formula; system; method; remark; binding energy per atom against free atoms (positive if bound) [eV]
3-atom Nb cluster on α-cristobalite SiO2(101) with 4.9 F per 100 Å²; lowest-lying isomer found, unreacted with the support; rev-vdW-DF2; "the same calculation in r2SCAN+rVV10 missed its lab check; a much lower form may have been missed; rests on an intact structure that is metastable against reacting with the surface; the program warned about an electronic state; the flat form isn't level"; 3.82
cluster of 2 Sn atoms on the clean W termination of WC(0001); lowest-lying isomer found, unreacted with the support; DFT-PBEsol; "the same calculation in r2SCAN+rVV10 missed its lab check; the program warned about an electronic state"; 4.59